DFT results

At the r2SCAN level, H3TaV [#67] shows a density of 9.70 g/cm³, an energy above competing phases of 82 meV/atom, a cohesive energy of 4.10 eV/atom and a states at Fermi level of 0.35 per eV per atom. According to PBE, MgRh2Si2 [#139] has a density of 6.00 g/cm³, an energy above competing phases of -50 meV/atom, a cohesive energy of 5.13 eV/atom and a states at Fermi level of 0.40 per eV per atom. At the r2SCAN level, As2P3Y [#11] shows a density of 4.23 g/cm³ and a cohesive energy of 3.94 eV/atom. According to r2SCAN, Ag2BaSb2 [#139] has a density of 7.22 g/cm³, an energy above competing phases of -20 meV/atom, a cohesive energy of 3.15 eV/atom and a states at Fermi level of 0.22 per eV per atom. At the r2SCAN level, MoZn3 [#221] shows a density of 8.65 g/cm³, a cohesive energy of 2.58 eV/atom and a states at Fermi level of 0.22 per eV per atom. According to r²SCAN+rVV10, K5ThP3 [C2/m] has a density of 2.75 g/cm³, an energy above competing phases of 33 meV/atom and a cohesive energy of 3.06 eV/atom. According to r2SCAN, Na3AlF6 (trisodium hexafluoroaluminate) [#146] has a density of 2.93 g/cm³ and a cohesive energy of 4.60 eV/atom. As measured, Na3AlF6 (cryolite, monoclinic, P21/c) has a density of 2.9 g/cm³. According to r2SCAN, NaO9Rb2Ta3 [#38] (no spin) has a density of 7.56 g/cm³ and a cohesive energy of 6.31 eV/atom. At the r2SCAN level, AlBr3Rb [#14] shows a density of 3.12 g/cm³, an energy above competing phases of 27 meV/atom and a cohesive energy of 3.19 eV/atom. At the PBE level, Ir3La2Mg [#166] shows a density of 12.20 g/cm³, an energy above competing phases of 73 meV/atom, a cohesive energy of 5.91 eV/atom and a states at Fermi level of 0.69 per eV per atom. According to r²SCAN+rVV10, LuThSb2Te2 [P4mm] has a density of 8.82 g/cm³, an energy above competing phases of -14 meV/atom, a cohesive energy of 4.79 eV/atom and a states at Fermi level of 0.22 per eV per atom. According to r²SCAN+rVV10, Ag2Cl6NaY [#148] has a density of 3.59 g/cm³, an energy above competing phases of 20 meV/atom and a cohesive energy of 3.72 eV/atom. According to r2SCAN, PtReRh [#62] has a density of 18.69 g/cm³, an energy above competing phases of -3 meV/atom, a cohesive energy of 6.34 eV/atom and a states at Fermi level of 0.63 per eV per atom. According to r²SCAN+rVV10, ClF5Pb2Sn [#8] has a density of 7.06 g/cm³, an energy above competing phases of 7 meV/atom and a cohesive energy of 4.09 eV/atom. According to r2SCAN, SSc4Se3 [#166] has a density of 4.72 g/cm³, an energy above competing phases of 41 meV/atom, a cohesive energy of 5.22 eV/atom and a states at Fermi level of 0.55 per eV per atom. At the PBE level, H3Mo2 [#164] shows a density of 8.31 g/cm³, an energy above competing phases of -3 meV/atom, a cohesive energy of 3.89 eV/atom and a states at Fermi level of 0.30 per eV per atom. At the r²SCAN+rVV10 level, Na2Se2 [P63/mmc] shows a density of 3.43 g/cm³, an energy above competing phases of -12 meV/atom and a cohesive energy of 2.90 eV/atom. Measurements on it find a density of 3.35 g/cm³ (Li2O2 type). At the r2SCAN level, SmCN2 [R-3m] shows a density of 5.34 g/cm³ and a states at Fermi level of 0.37 per eV per atom. According to r2SCAN, C2TaZr [#166] has a density of 10.26 g/cm³, an energy above competing phases of -18 meV/atom, a cohesive energy of 8.12 eV/atom and a states at Fermi level of 0.27 per eV per atom. According to r2SCAN, CsCdSb [P213] has a density of 5.05 g/cm³, an energy above competing phases of 52 meV/atom and a cohesive energy of 1.91 eV/atom. According to r2SCAN, As2CaGa2 [#166] has a density of 4.77 g/cm³, an energy above competing phases of -21 meV/atom and a cohesive energy of 3.48 eV/atom. Experimentally, As2CaGa2 (trigonal) has a density of 4.793 g/cm³ (200 K, calculated from X-ray cell). At the r2SCAN level, Au2Ba4NiPt [#25] shows a density of 7.84 g/cm³, an energy above competing phases of 99 meV/atom, a cohesive energy of 3.73 eV/atom and a states at Fermi level of 0.63 per eV per atom. At the r2SCAN level, B4DyZr [#191] shows a density of 7.39 g/cm³, an energy above competing phases of -11 meV/atom and a states at Fermi level of 0.22 per eV per atom. At the r²SCAN+rVV10 level, Cs2HfS3 [#63] shows a density of 4.57 g/cm³, an energy above competing phases of -85 meV/atom and a cohesive energy of 4.70 eV/atom.